HSE06-D3(BJ) on r2SCAN+rVV10 geometries predicts that a bilayer of α-In2Se3 (fourfold side down) on α-In2Se3 (fourfold side up) midway between AcBbA BcCaB and AcBbA CaAbC stacking (with +1% biaxial strain applied, stacking notation starts at the bottom, capitals mark anions) (remark: not checked against measurements; a layer's own planes slip at some shifts, so it may keep its form only by symmetry; sensitive to the layer spacing, which this method didn't relax) has an interlayer sliding energy measured from the AcBbA BcCaB registry of 33.47 meV per unit cell.